{"formula": "LiBeSb", "sg": "P63mc", "case": "at 300 K", "xc": "r²SCAN", "cubic force at classical thermal amplitudes (% of harmonic)": 20, "four-phonon percentage of the total scattering rate of heat-carrying phonons": 17, "off-diagonal contribution to lattice thermal conductivity in percent": 1}
{"formula": "InSiTe", "sg": "#166", "case": "at 600 K", "xc": "r2SCAN+rVV10", "cubic force at classical thermal amplitudes (% of harmonic)": 24, "four-phonon percentage of the total scattering rate of heat-carrying phonons": 33, "off-diagonal contribution to lattice thermal conductivity in percent": 1}
{"formula": "Mg4ZrN4", "sg": "#2", "case": "at 300 K", "xc": "r²SCAN", "cubic force at classical thermal amplitudes (% of harmonic)": 14, "four-phonon percentage of the total scattering rate of heat-carrying phonons": 11, "off-diagonal contribution to lattice thermal conductivity in percent": 8}
{"formula": "AgIn5Se8", "sg": "P-42m", "case": "at 300 K", "xc": "r2SCAN+rVV10", "cubic force at classical thermal amplitudes (% of harmonic)": 20, "four-phonon percentage of the total scattering rate of heat-carrying phonons": 22, "off-diagonal contribution to lattice thermal conductivity in percent": 6}
{"formula": "Ca2MnSbO6", "sg": "#11", "case": "at 600 K", "xc": "r2SCAN+U", "cubic force at classical thermal amplitudes (% of harmonic)": 21, "four-phonon percentage of the total scattering rate of heat-carrying phonons": 22, "off-diagonal contribution to lattice thermal conductivity in percent": 32}
{"formula": "Mg2PN3", "sg": "#36", "case": "at 300 K", "xc": "r²SCAN", "cubic force at classical thermal amplitudes (% of harmonic)": 13, "four-phonon percentage of the total scattering rate of heat-carrying phonons": 5, "off-diagonal contribution to lattice thermal conductivity in percent": 1}
{"formula": "M′-SmTaO4", "case": "at 300 K", "xc": "r²SCAN", "cubic force at classical thermal amplitudes (% of harmonic)": 14, "four-phonon percentage of the total scattering rate of heat-carrying phonons": 4, "off-diagonal contribution to lattice thermal conductivity in percent": 4}
{"formula": "Ba4ZrO6", "sg": "R-3c", "case": "at 300 K", "xc": "r²SCAN", "cubic force at classical thermal amplitudes (% of harmonic)": 16, "four-phonon percentage of the total scattering rate of heat-carrying phonons": 9, "off-diagonal contribution to lattice thermal conductivity in percent": 19}